First-principles data

Formula, Space group, Functional, Result
CaYRhGa, Amm2, DFT-r2SCAN, Rh-site Vzz 7.11 ×10²¹ V/m²; η of the EFG at Rh 0.31; Ga-site Vzz 6.48 ×10²¹ V/m²; η of the EFG at Ga 0.51; modulus of the gallium nuclear quadrupole coupling e²Qq/h 26.8 MHz; frequency of the uppermost Ga NQR line 14.0 MHz
Rh5TaMg2B2, P4/mbm, DFT-r2SCAN, Mg-site Vzz 0.19 ×10²¹ V/m²; η of the EFG at Mg 0.70; modulus of the magnesium nuclear quadrupole coupling e²Qq/h 0.927 MHz; frequency of the uppermost Mg NQR line 0.258 MHz; Ta-site Vzz -12.4 ×10²¹ V/m²; η of the EFG at Ta 0.00
GeS, R3m, r²SCAN+rVV10, Ge-site Vzz -2.86 ×10²¹ V/m²; η of the EFG at Ge 0.00; modulus of the germanium nuclear quadrupole coupling e²Qq/h 13.6 MHz; frequency of the uppermost Ge NQR line 2.26 MHz; S-site Vzz -2.17 ×10²¹ V/m²; η of the EFG at S 0.00
Ni2B, I4/mcm, DFT-r2SCAN, Ni-site Vzz 3.65 ×10²¹ V/m²; η of the EFG at Ni 0.20; modulus of the nickel nuclear quadrupole coupling e²Qq/h 14.3 MHz; frequency of the uppermost Ni NQR line 7.20 MHz; B-site Vzz 0.80 ×10²¹ V/m²; η of the EFG at B 0.00
NbCuTl2S4, Fddd, r²SCAN+rVV10, Nb-site Vzz -4.83 ×10²¹ V/m²; η of the EFG at Nb 0.31; modulus of the niobium nuclear quadrupole coupling e²Qq/h 37.4 MHz; frequency of the uppermost Nb NQR line 6.18 MHz; S-site Vzz 4.58 ×10²¹ V/m²; η of the EFG at S 0.25
Pd8Cr2Mg, C2/m, DFT-r2SCAN, Mg-site Vzz -0.32 ×10²¹ V/m²; η of the EFG at Mg 0.47; modulus of the magnesium nuclear quadrupole coupling e²Qq/h 1.56 MHz; frequency of the uppermost Mg NQR line 0.450 MHz; Cr-site Vzz 1.30 ×10²¹ V/m²; η of the EFG at Cr 0.59
Cr2Ce3N6, I4/mmm, DFT-r2SCAN, Cr-site Vzz 6.37 ×10²¹ V/m²; η of the EFG at Cr 0.06; modulus of the chromium nuclear quadrupole coupling e²Qq/h 23.1 MHz; frequency of the uppermost Cr NQR line 11.6 MHz
CdTl2KBr5, Cmc2_1, r²SCAN+rVV10, K-site Vzz -2.80 ×10²¹ V/m²; η of the EFG at K 0.67; modulus of the potassium nuclear quadrupole coupling e²Qq/h 4.08 MHz; frequency of the uppermost K NQR line 2.18 MHz; Cd-site Vzz -2.99 ×10²¹ V/m²; η of the EFG at Cd 0.85